Formula & Space group & Method & Result \\
\hline
WMn2B4 & Immm & r2SCAN meta-GGA & Fermi-level density of states g(EF) in the presence of SOC 0.30 per eV per atom; SOC-corrected cohesive energy 5.92 eV per atom \\
triclinic C17H21NO & P-1 & r2SCAN+rVV10 & nearest-neighbour bond length d(C–H) 1.08 angstrom; nearest-neighbour bond length d(C–O) 1.23 angstrom; nearest-neighbour bond length d(C–N) 1.36 angstrom; C–C nearest-neighbor distance 1.38 angstrom \\
tetragonal Zr2Au3 & P4/nmm & r2SCAN meta-GGA & formation energy from the elements -0.63 eV per atom \\
orthorhombic VMo2Si & Ama2 & r2SCAN meta-GGA & mean net atomic charge of V from Bader analysis 0.85 e; mean net atomic charge of Mo from Bader analysis -0.01 e; mean net atomic charge of Si from Bader analysis -0.83 e \\
monoclinic K2SiO3 & P2_1/c & r2SCAN meta-GGA & mean net atomic charge of K from Bader analysis 0.85 e; mean net atomic charge of Si from Bader analysis 3.29 e; mean net atomic charge of O from Bader analysis -1.67 e \\
Ba2NiSn6 & P-3m1 & r2SCAN meta-GGA & colour parameter L* 78; redness (a*) 2; CIELAB yellow-blue coordinate b* -1; chroma in the CIE L*a*b* colour space 3 \\
Ba2Al3Si2 & C2/m & r2SCAN meta-GGA & reflectivity (450 nm) 49 %; reflectivity (550 nm) 45 %; reflectivity (633 nm) 46 %; reflectivity (650 nm) 45 % \\
tetragonal CaScPd & P4/nmm & r2SCAN meta-GGA & volume-normalized absorption cross section of a small nanosphere in water (400–700 nm) 30 μm²/μm³; volume-normalized absorption cross section of a small nanosphere in water (700–1350 nm) 6.1 μm²/μm³ \\
Sr2B2S5 & P1 & r2SCAN+rVV10 & average electron effective mass 2.60 mₑ \\
orthorhombic Sc6CuAu5 & Cmmm & r2SCAN meta-GGA & mean atomic volume 19.0 Å3/atom \\
Mg6In2Al & P-62m & r2SCAN meta-GGA & real part of the dielectric constant at a wavelength of 633 nm -34; imaginary relative permittivity (2nk) at 633 nm 32 \\
hexagonal Ag6Zn6Ga & P6/mmm & r2SCAN meta-GGA & reflectivity (450 nm) 75 %; reflectivity (550 nm) 73 %; reflectivity (633 nm) 78 %; reflectivity (650 nm) 78 % \\
tetragonal CaRuIrGe2 & I-4m2 & r2SCAN meta-GGA & plasma frequency ωp 3.78 eV; vF,rms 4.49 ×10⁵ m/s; λ × ρ0 16.7 ×10⁻¹⁶ Ω m²; ωp,min 3.46 eV; maximum plasma frequency 4.35 eV; resistivity–mean free path product along the best axis 12.1 ×10⁻¹⁶ Ω m² \\
orthorhombic YMoN3 & Cmcm & r2SCAN meta-GGA & modulus of elasticity in shear 74.8 GPa; Young's modulus 193 GPa; Poisson ratio (ν) 0.29; mass per unit volume 5.57 g/cc; K 151 GPa; universal elastic anisotropy (AU) 0.40 \\
trigonal Cs3PbGe2Br9 & P-3m1 & r2SCAN+rVV10 & average electron effective mass 0.25 mₑ \\
rhombohedral Cs4Np3VS8 & R-3m & r2SCAN+rVV10 & calculated energy gap 0.00 eV \\